| crystal | case | theory | remark | result |
|---|---|---|---|---|
| gas-phase reaction Sn(NMe2)(OiPr)3 → Sn(OiPr)3 + NMe2 | - | a collision-limit estimate on PBE0-D3(BJ) | not checked against measurements | maximum possible log10 k∞ at 200 °C, k∞ in s⁻¹ -5.6; maximum possible log10 k∞ at 300 °C, k∞ in s⁻¹ -1.2; maximum possible log10 k∞ at 400 °C, k∞ in s⁻¹ 1.9 |
| the reaction CH2C(C)CH2* + O* → CH2C(C)CH* + OH* on Ru(10-11) | - | harmonic transition-state theory on RPBE//rev-vdW-DF2 | - | lg(kf/s⁻¹) at 200 °C, site-normalised, unit coverages -3.7; lg(kf/s⁻¹) at 300 °C, site-normalised, unit coverages -0.7; lg(kf/s⁻¹) at 400 °C, site-normalised, unit coverages 1.4; log10 of the reverse rate constant in s⁻¹ at 300 °C, per site at unit coverages 4.2 |
| amorphous HfSiO4 | one H2O molecule, at one cell's bottleneck, in a ring of 2 Hf, 5 Si and 7 O atoms, centred 1.46 Å from the nearest atom of the undisturbed glass, closest contact H to O 1.60 Å | r2SCAN on r2SCAN+rVV10 geometries | not checked against measurements; a learned potential made the glass; for the intact gas, which may also react with the glass; a lower path may be missing | permeation energy barrier ΔE_perm (top of the easiest pathway through the glass, with the free gas as zero) 0.89 eV; diffusion barrier (highest point on the lowest-barrier path through the glass, relative to the lowest-energy site) 2.04 eV |
| Mo(110), with half a layer of O in threefold hollows (2×1) | surface Mo atom (bonded to O and 10 Mo, and to C of the adsorbate; 1.1 Å below the adsorbate-free surface's top heavy atom; one of 3 alike) beside intact adsorbed C2H4, coverage 0.89 per nm² | PBEsol ΔSCF on r2SCAN+rVV10 geometries | a bond of the surface opens | Fermi-referenced Mo 3d5/2 XPS binding energy calibrated to a single measured peak 228.04 eV; Mo 3d5/2 relative binding energy (substrate line set to zero) 0.15 eV |
| a-SiO2 on a-InGaZnO4 | In atom (bonded to 5 O at 1.98 to 2.24 Å; 2.9 Å from the defect's centre; 0.2 Å into the amorphous SiO2 from the interface) at an O vacancy with added H (charge +1; 0.4 Å into the amorphous SiO2 from the interface) in a stack | r2SCAN ΔSCF on HSE06 geometries | atoms' shifts narrowly missed their lab check; one small model of the interface; includes this model's interface dipole | In 3d binding energy shift relative to the average inside the defect-free amorphous InGaZnO4 0.89 eV |
| amorphous indium gallium zinc oxide with an atomic ratio of In:Ga:Zn = 1:2:1 | O atom (bonded to 1 In, 1 Ga and 1 Zn; 3.61 Å from the defect) at an O vacancy holding two H (charge 0; as two H on metals; the missing O was bonded to 3 In; nearest metals In at 2.1 Å, In at 2.1 Å, In at 2.1 Å, Ga at 3.2 Å and Zn at 3.7 Å) | HSE06 on r2SCAN geometries | such values missed their lab check; a learned potential made the glass; the sign means little, as η is near 1 | ¹⁷O quadrupole coupling C_Q (eQV_zz/h) 4.22 MHz |
| clean Si(001)-(2×1) apart from the reaction site | reaction C2H5* → H* + C2H4(g) (β-hydride elimination; the group's β H atom goes to a surface Si atom that is two bonds from its site) at the two atoms of one dimer (Si-C2H5 and Si-H), 2.36 nm² cell | HSE06-D3(BJ)//r2SCAN+rVV10 | not checked against measurements; a state with two lone dangling bonds may have a lower, spin-polarized form | E_act 2.06 eV; reverse barrier from the adsorbed products 0.60 eV; overall energy barrier including desorption (largest rise from any state to a later one) 2.06 eV |
| gaseous SiF4(PMe3)⁺ | doublet, in loosely held pieces, cation of: tetrafluoro(trimethylphosphine)silicon | ωB97X-D3(BJ) | - | minimum interatomic separation between Si and F 1.557 Å; internuclear separation R(Si–P) 3.916 Å |